{"compound": "Zr3Te8O22", "space_group": "P-1, triclinic", "method": "r2SCAN", "bulk modulus K [GPa]": 28}
{"compound": "MnIr2Au2Al", "space_group": "P4mm, tetragonal", "method": "r2SCAN", "magnetic moment [μB per atom]": 0.0}
{"compound": "tetragonal Tb2Ge2O7", "system": "neutral V(O) defect", "method": "r2SCAN", "remark": "4f moments left out", "total magnetic moment change ΔM upon vacancy formation [μ_B]": 0.00}
{"compound": "ScInF4", "space_group": "Cmcm, orthorhombic", "method": "r2SCAN", "magnetic moment [μB per atom]": 0.0}
{"compound": "Ba3Ge2O4", "space_group": "R-3m, rhombohedral", "method": "r²SCAN+rVV10", "D_calc [g cm⁻³]": 5.58, "energy above the convex hull of competing phases [meV per atom]": 130, "energy of cohesion [eV atom⁻¹]": 5.16}
{"compound": "SrB2O3F2", "space_group": "P21/c", "method": "r2SCAN", "formation energy [eV atom⁻¹]": -3.2}
{"compound": "Ag2CuO4", "space_group": "I4_1/a, tetragonal", "method": "r²SCAN+U+rVV10", "calculated energy band gap [eV]": 0.7}
{"compound": "LaIr3", "space_group": "P6_3/mmc, hexagonal", "method": "r²SCAN+rVV10", "formation energy [eV atom⁻¹]": -0.6}
{"compound": "Ni2CuIn6", "space_group": "I4/mmm, tetragonal", "method": "r2SCAN", "mean atomic volume [Å³ per atom]": 20}
{"compound": "CsHf4Ti2Si10Te2", "space_group": "Amm2, orthorhombic", "method": "r²SCAN+rVV10", "elongation of the Wulff polyhedron": 1.06, "degree of flatness of the equilibrium particle shape": 3.67, "proportion of the equilibrium particle surface occupied by the dominant facet type [%]": 66, "mean specific surface energy of the Wulff polyhedron [J/m2]": 0.72, "energy of formation of a 5 nm nanocrystal [eV atom⁻¹]": -0.523, "Wulff crystal sphericity": 0.68}
{"compound": "CdMo4S8", "space_group": "P6_3/mmc, hexagonal", "method": "r2SCAN", "rigidity modulus [GPa]": 17, "Young's modulus E [GPa]": 41}
{"compound": "Bi4Ge2Te5", "space_group": "R-3m, rhombohedral", "method": "r²SCAN+D4", "formation energy [eV atom⁻¹]": -0.1}
{"compound": "V8O7", "space_group": "Fm-3m", "system": "no spin", "method": "r2SCAN", "mean atomic volume [Å³ per atom]": 9}
{"compound": "Ta3Nb4N8", "space_group": "P-6m2, hexagonal", "method": "r2SCAN", "bulk modulus K [GPa]": 333}
{"compound": "CuGaW2O8", "space_group": "P2/c, monoclinic", "method": "HSE06", "magnetic moment [μB per atom]": 0.0}
{"compound": "Lu6Mg3O2N2Se6F2", "space_group": "P-1", "method": "r²SCAN+rVV10", "magnetic moment [μB per atom]": 0.0}
{"compound": "Ba10CuB5N12(001)", "space_group": "I-42m, tetragonal", "method": "r2SCAN", "ionisation energy [eV]": 1.0}
{"compound": "L10 PtHg", "method": "r2SCAN", "rigidity modulus [GPa]": 36, "Young's modulus E [GPa]": 101}
{"compound": "Na4Cu6Mg2As4SeS12(211)", "space_group": "I-42m, tetragonal", "method": "r2SCAN", "remark": "may be polar", "surface energy per unit area [J/m2]": 0.4}
{"compound": "Mg3Sc6Zr2Te14Se2", "space_group": "R3m, rhombohedral", "method": "HSE06", "calculated lowest direct bandgap [eV]": 0.80}
{"compound": "Cu3Ga7Al4(NH3)4Se18(100)", "space_group": "C2, monoclinic", "method": "r²SCAN+rVV10", "ionisation energy [eV]": 1.9}
{"compound": "CaPb2O2Br2", "space_group": "C2/m, monoclinic", "method": "r²SCAN+rVV10", "rigidity modulus [GPa]": 15, "Young's modulus E [GPa]": 39}
{"compound": "V7SiO20", "space_group": "P-1, triclinic", "method": "r²SCAN+U", "bulk modulus K [GPa]": 30}
{"compound": "TiGeVO6", "space_group": "P4_2nm, tetragonal", "method": "r²SCAN+U", "D_calc [g cm⁻³]": 5.00, "energy above the convex hull of competing phases [meV per atom]": 16}